When ordered InP₀.₅Sb₀.₅ (P3m1) (-3.6% biaxial strain in the (10-10) plane, other dimensions held) is calculated with PBEsol, the nearest-neighbor distance averaged over all atoms is 2.553 Å, the shortest In–neighbor distance in the first coordination shell is 2.488 Å and the maximum distance from In to its first-shell neighbors is 2.734 Å.